Simulation summary

Within LDA, a (100)-oriented surface of tetragonal SnCdK2S4 in I-4 (14.5 Å thick) is found to have an ionization energy of 5.57 eV.
Within HSEsol, a (010)-oriented surface of orthorhombic HgCd2S2Se in Imm2 (8.4 Å thick) is found to have an ionization energy of 6.15 eV.
A (001)-oriented surface of tetragonal SnLi2F6 in P42/mnm (18.4 Å thick) was studied in LDA, where its ionization energy equals 8.94 eV.
A two-dimensional (2D) nanosheet of Hf3S4Se2 was studied in PBEsol, where its ionization energy equals 5.91 eV.
Within HSE12, a (11-20)-oriented surface of rhombohedral BiTlLiCs in R3m (7.3 Å thick) is found to have an ionization energy of 3.35 eV.
Within HSE06, a (110)-oriented surface of tetragonal ordered PbS0.5Se0.5 in I41/amd (8.5 Å thick) is found to have an ionization energy of 5.01 eV.
A (100)-oriented surface of orthorhombic InScY2N4 in Pmm2 (11.9 Å thick) was studied in r²SCAN, where its ionization energy equals 3.65 eV.
Within HSE03, a (110)-oriented surface of rock salt ZnO in Fm-3m (6.0 Å thick) is found to have an ionization energy of 6.01 eV. As measured, ZnO (P63mc) has an ionisation energy of 7.82 eV (photoemission threshold).